Task: estimate the AM05 result for the Sr-Au-Zn-Sn compound Sr2AuZn4Sn3 (C222, orthorhombic).
Answer: density of states within about 0.4 eV of the Fermi level 0.331 states/eV per atom

Q: What does MS-PBEl give for a neutral niobium antisite on the molybdenum site in niobium molybdenum silicide (Nb4MoSi3) (C2/c, monoclinic) (32 atoms per supercell)?
A: The density of states within about 0.4 eV of the Fermi level is 0.557 states/eV per atom.

Q: What does OFR2 give for scandium indium sulfide (Sc8InS4) (I4/m, tetragonal)?
A: The density of states within about 0.4 eV of the Fermi level is 0.654 states/eV per atom.

Task: estimate the hybrid DFT (HSE06) result for plutonium hydride (PuH3) (P6_3/mmc, hexagonal).
Answer: density of states within about 0.4 eV of the Fermi level 0.010 states/eV per atom and largest spin moment on one atom 4.168 μB

Q: What does DFT-PBEsol give for a neutral oxygen self-interstitial in scandium bismuth oxide (Sc2BiO) (P4/nmm, tetragonal) (32 atoms per supercell)?
A: The density of states within about 0.4 eV of the Fermi level is 0.406 states/eV per atom.

Q: What does hybrid DFT (HSE06) give for a neutral hafnium antisite on the zirconium site (site 1 of 2) in Hf3Zr2C3N2 (P1, triclinic) (30 atoms per supercell)?
A: The density of states within about 0.4 eV of the Fermi level is 0.182 states/eV per atom.

Q: What does DFT (r2SCAN) give for a neutral vacancy on the strontium sublattice in strontium aluminum oxide (Sr3AlO) (Pm-3m, cubic) (40 atoms per supercell)?
A: The density of states within about 0.4 eV of the Fermi level is 0.693 states/eV per atom.

Q: What does MVS give for strontium iridium copper oxide (Sr2IrCuO6) (I4/m, tetragonal) (remark: not the ground state; doubtful)?
A: The density of states within about 0.4 eV of the Fermi level is 0.156 states/eV per atom, the spin polarisation near the Fermi level is 54.13 % and the largest spin moment on one atom is 1.532 μB.

Task: estimate the DFT-PBEsol result for tin substituting for silicon (site 4 of 5) in Ge2Si5C (Cm, monoclinic) (1-in-30 replacement).
Answer: density of states within about 0.4 eV of the Fermi level 0.104 states/eV per atom

Q: What does DFT (r2SCAN) give for the Sr-Pt-Zn compound Sr3Pt7Zn2 (C2/m, monoclinic)?
A: The density of states within about 0.4 eV of the Fermi level is 0.415 states/eV per atom.

Task: estimate the r2SCAN+SOC result for Cu.
Answer: density of states within about 0.4 eV of the Fermi level 0.283 states/eV per atom

Q: What does rVV10 give for a neutral vacancy on the sulfur sublattice (site 4 of 4) in hafnium zirconium niobium sulfide (HfZrNb2S8) (C2/m, monoclinic) (24 atoms per supercell)?
A: The density of states within about 0.4 eV of the Fermi level is 0.585 states/eV per atom.

Q: What does r2SCAN+SOC give for zinc substituting for platinum in Ru-Pt-Ni-Al compound RuPtNiAl3 (P4mm, tetragonal) (1-in-4 replacement)?
A: The density of states within about 0.4 eV of the Fermi level is 0.319 states/eV per atom.

Q: What does DFT-PBEsol give for neutral boron at an interstitial site in titanium zinc nitride (Ti3ZnN) (Pm-3m, cubic) (35 atoms per supercell)?
A: The density of states within about 0.4 eV of the Fermi level is 0.655 states/eV per atom.

Task: estimate the DFT (r2SCAN) result for tantalum substituting for titanium in Ti-Al compound TiAl2 (I4_1/amd, tetragonal) (1-in-8 replacement).
Answer: density of states within about 0.4 eV of the Fermi level 0.428 states/eV per atom

Q: What does DFT-PBEsol give for a neutral Au interstitial in AuAg4In7 (Amm2) (24-atom cell)?
A: The density of states within about 0.4 eV of the Fermi level is 0.347 states/eV per atom.